DFT results

According to PET-OMat-S+D3(BJ) (machine-learned potential), MgZn6S6Se (space group R3m, No. 160) has an elastic constant C44 of 24.05 GPa, a Poisson's ratio from the Hill-averaged bulk and shear moduli of 0.319, a longitudinal sound speed in the polycrystalline material of 5.236 km s⁻¹, an aggregate shear-wave velocity VS of 2.700 km s⁻¹ and a ΘD (elastic) of 330.0 K.
According to SevenNet-l3i5 (machine-learned potential), Zn6IrPt (space group P4/mmm) has an elastic constant C44 of 33.80 GPa, a Poisson's ratio from the Hill-averaged bulk and shear moduli of 0.412, a longitudinal sound speed in the polycrystalline material of 3.954 km s⁻¹, an aggregate shear-wave velocity VS of 1.530 km s⁻¹ and a ΘD (elastic) of 212.6 K.
At the r2SCAN level, In6P2AsSb3 (space group P3m1, No. 156) shows an elastic constant C44 of 20.64 GPa, a Poisson's ratio from the Hill-averaged bulk and shear moduli of 0.296, an estimated Vickers hardness (empirical correlation) of 3.658 GPa, a longitudinal sound speed in the polycrystalline material of 3.953 km s⁻¹, an aggregate shear-wave velocity VS of 2.129 km s⁻¹ and a ΘD (elastic) of 225.6 K.
At the r2SCAN level, Be3HgTe4 (space group P-43m) shows an elastic constant C44 of 35.57 GPa, a Poisson's ratio from the Hill-averaged bulk and shear moduli of 0.272, a longitudinal sound speed in the polycrystalline material of 3.941 km s⁻¹, an aggregate shear-wave velocity VS of 2.207 km s⁻¹ and a ΘD (elastic) of 248.1 K.